Calculated properties

| crystal | functional | remark | k_terrace per path for hopping (T = 25 °C) [s⁻¹] | k_terrace per path for hopping (T = 100 °C) [s⁻¹] | k_terrace per path for hopping (T = 250 °C) [s⁻¹] |
|---|---|---|---|---|---|
| isolated Nb(ads) at step B (triangular microfacet) of Au(111) | transition-state theory on r2SCAN+rVV10 | this method missed its lab check on barriers | 5.4e+09 | 1.8e+10 | 7.4e+10 |